Calculated properties

crystal; space group; method; maximum longitudinal piezoelectric stress coefficient [C/m²]; piezoelectric charge coefficient d33 along the direction of its maximum [pC/N]; g33,max [mV m/N]; largest shear piezoelectric strain constant [pC/N]; hydrostatic piezoelectric strain constant [pC/N]; maximum thickness-mode coupling k_t² for longitudinal bulk acoustic waves [%]
HgBe7Te8; P-42m; r²SCAN; 0.17; 2.0; 23.7; 3.8; 0.0; 0.3